| Compound | Space group | Case | Method | S (n-type, 10²⁰ cm⁻³, 900 K, constant τ) [uV/K] | Electron conductivity effective mass m*_c (n = 10²⁰ cm⁻³, T = 900 K) [m₀] | Complexity factor (n-type, 10²⁰ carriers/cm³, 900 K) | n-type PF_max (900 K, τ = 10 fs) [μW/(cm K²)] | (S²σ)_max for electron doping along the highest-PF axis (CRTA, τ = 10 fs, T = 900 K) [μW/(cm K²)] | n-type PF_best/PF_worst at 900 K and the optimal doping for the best axis |
|---|---|---|---|---|---|---|---|---|---|
| GeTe | Pnma | temperature: 900, bands: hse06, doping: 20 | Boltzmann transport at a constant relaxation time (r²SCAN's bands fitted to HSE06's, with spin-orbit coupling) | -189 | 0.27 | 3.6 | 56.1 | 96.0 | 5.8 |